Computed values

HSE06 gives an O vacancy adjacent to the Si(001)/SiO₂ interface in model 3 (0.1 Å into the amorphous SiO2 from interface 1, total charge 0, reaction: Si-Si + H2O → Si-OH + H-Si) (remark: one path at one site in one model; not checked against measurements) a forward activation energy of 1.73 eV, a reverse reaction barrier of 2.42 eV and a ΔE = E_final − E_initial of -0.68 eV. RPBE predicts that a Ge dangling bond (backed by two Ge and one Si) near the interface of SiO2 on relaxed Si0.25Ge0.75(001) (0.5 Å into the Si0.25Ge0.75 from interface 2, total charge 0, reaction: Ge-H → H in one of that atom's back bonds) (remark: one path at one site in one model; the same calculation in HSE06 missed its lab check) has a forward activation energy of 1.24 eV.